{"compound": "amorphous HfO2 between TiN(001) electrodes", "system": "Ti atom (bonded to 5 N at 2.00 to 2.16 Å and 1 F at 2.17 Å; bonded to the added F; in the electrode's outer plane) at F on O's site (2.0 Å into the amorphous HfO2 from the electrode's outer plane) in a stack", "method": "PBEsol ΔSCF on r2SCAN geometries", "remark": "atoms' shifts narrowly missed their lab check; one small model of the interface; the stack has a lower, rebuilt form", "core-level Ti 2p binding-energy shift (relative to the same atom without the defect) [eV]": -0.16, "initial-state part of the Ti 2p shift (relative to the same atom without the defect) [eV]": -0.16, "final-state (screening) part of the Ti 2p shift (relative to the same atom without the defect) [eV]": 0.00}
{"compound": "tetragonal SrTiO3", "space_group": "I4/mcm", "system": "vacancy of O next to interstitial H, charge +1, on the O site with 2 Ti at 1.96 Å and 4 Sr at 2.67 to 2.85 Å, atom: Ti with 5 O at 1.85 to 1.97 Å and 1 H at 2.04 Å, 2.0 Å from the defect", "method": "PBEsol ΔSCF on r2SCAN geometries", "remark": "such values missed their lab check, which had only other elements; the H fills the vacancy", "core-level Ti 2p binding-energy shift (relative to the perfect crystal) [eV]": -0.19}